DFT results

Al2 Mo1 O6 in No. 136, antisite Al on the Mo sublattice; HSE (remark: further charges may be stable); trap level E<sub>t</sub> − E<sub>v</sub> (-/2-): 0.12 eV; trap depth E<sub>c</sub> − E<sub>t</sub> (-/2-): 2.09 eV; trap level E<sub>t</sub> − E<sub>v</sub> (2-/3-): 1.25 eV; trap depth E<sub>c</sub> − E<sub>t</sub> (2-/3-): 0.96 eV
As1 O1 Sb1 Sr4 in No. 107, substitutional Ni on the Sr site, crystallographic site 4b, atomic coordinates (0, 0.5, 0.16); HSE; trap level E<sub>t</sub> − E<sub>v</sub> (0/-): 0.37 eV; trap depth E<sub>c</sub> − E<sub>t</sub> (0/-): 1.37 eV
Ba1 Ge2 O5 in No. 64, H in an interstitial position; HSE; trap level E<sub>t</sub> − E<sub>v</sub> (+/0): 3.88 eV; trap depth E<sub>c</sub> − E<sub>t</sub> (+/0): 0.02 eV
baddeleyite (ZrO<sub>2</sub>), Ga-Ge pair (Ga<sub>Zr</sub>–Ge<sub>Zr</sub>); PBE0 (remark: the host may rearrange around Ga_Zr–Ge_Zr(+1); the host may rearrange around Ga_Zr–Ge_Zr(+2)); trap level E<sub>t</sub> − E<sub>v</sub> (2+/+): 0.76 eV
La1 O1 P1 Zn1 in No. 129, substitutional Ni on the Zn site; HSE; trap level E<sub>t</sub> − E<sub>v</sub> (0/-): 0.63 eV; trap depth E<sub>c</sub> − E<sub>t</sub> (0/-): 0.80 eV
Ag1 In1 S4 Zn2 in No. 121, substitutional N on the S site; r2SCAN with HSE06 band edges; trap level E<sub>t</sub> − E<sub>v</sub> (0/-): 0.64 eV; trap depth E<sub>c</sub> − E<sub>t</sub> (0/-): 1.53 eV
S1 Se1 W1 in No. 187, antisite S on the W sublattice, 1d site at (1/3, 2/3, 0.5); HSE; trap level E<sub>t</sub> − E<sub>v</sub> (+/0): 0.24 eV; trap depth E<sub>c</sub> − E<sub>t</sub> (+/0): 0.93 eV; trap level E<sub>t</sub> − E<sub>v</sub> (0/-): 1.09 eV; trap depth E<sub>c</sub> − E<sub>t</sub> (0/-): 0.09 eV
K<sub>4</sub>(H<sub>2</sub>P<sub>2</sub>O<sub>7</sub>)<sub>2</sub>·H<sub>2</sub>O in No. 15, H self-interstitial; HSE; trap level E<sub>t</sub> − E<sub>v</sub> (+/-): 4.28 eV; trap depth E<sub>c</sub> − E<sub>t</sub> (+/-): 2.83 eV